Simulation summary

Crystal & Symmetry & Method & Result \\
\hline
BaHfGe$_{3}$O$_{9}$ & P$\bar{6}$c2 & r2SCAN & stabilisation energy of the self-trapped hole relative to the delocalised hole 0.88 eV; single-particle level of the hole polaron measured from the VBM 2.32 eV \\
Ga$_{5}$V$_{4}$O$_{16}$(PO$_{4}$)·H$_{2}$O & P1 & r2SCAN & stabilisation energy of the self-trapped hole relative to the delocalised hole 1.52 eV; single-particle level of the hole polaron measured from the VBM 2.82 eV; O-site self-trapped hole (STH) level above the valence band edge 2.82 eV \\
Ac$_{2}$BeO$_{4}$ & P2$_{1}$/c & r2SCAN & stabilisation energy of the self-trapped hole relative to the delocalised hole 0.59 eV; single-particle level of the hole polaron measured from the VBM 1.94 eV \\
Na$_{23}$AuSi$_{12}$O$_{36}$ & P1 & r2SCAN & stabilisation energy of the self-trapped hole relative to the delocalised hole 1.32 eV; single-particle level of the hole polaron measured from the VBM 3.17 eV \\
aluminum tantalate (AlTaO$_{4}$) & P2/c & r2SCAN & stabilisation energy of the self-trapped hole relative to the delocalised hole 0.68 eV; single-particle level of the hole polaron measured from the VBM 1.99 eV \\
LiSc$_{7}$Al(NH)(NH$_{2}$)$_{3}$F$_{20}$ & P1 & r2SCAN & stabilisation energy of the self-trapped hole relative to the delocalised hole 1.66 eV; single-particle level of the hole polaron measured from the VBM 3.21 eV \\
K$_{3}$AgMg$_{4}$(AsO$_{4}$)$_{4}$·4H$_{2}$O & P1 & r2SCAN & stabilisation energy of the self-trapped hole relative to the delocalised hole 1.32 eV; single-particle level of the hole polaron measured from the VBM 2.69 eV \\
Ge$_{2}$BrF$_{3}$ & P2$_{1}$2$_{1}$2$_{1}$ & r²SCAN+rVV10 & stabilisation energy of the self-trapped hole relative to the delocalised hole 0.91 eV; single-particle level of the hole polaron measured from the VBM 2.37 eV \\
Zn$_{4}$B$_{6}$O$_{13}$ & I$\bar{4}$3m & r2SCAN & stabilisation energy of the self-trapped hole relative to the delocalised hole 0.63 eV; single-particle level of the hole polaron measured from the VBM 1.69 eV \\
Cs$_{2}$Ta(O$_{2}$)ClF$_{4}$ & Cmc2$_{1}$ & r²SCAN+rVV10 & stabilisation energy of the self-trapped hole relative to the delocalised hole 1.47 eV; single-particle level of the hole polaron measured from the VBM 3.00 eV \\
Cs$_{2}$TcO$_{3}$F$_{3}$ & P3m1 & r²SCAN+rVV10 & stabilisation energy of the self-trapped hole relative to the delocalised hole 0.98 eV; single-particle level of the hole polaron measured from the VBM 2.73 eV \\
BaNb2O6 & P-3 & r2SCAN & stabilisation energy of the self-trapped hole relative to the delocalised hole 0.75 eV; single-particle level of the hole polaron measured from the VBM 2.34 eV \\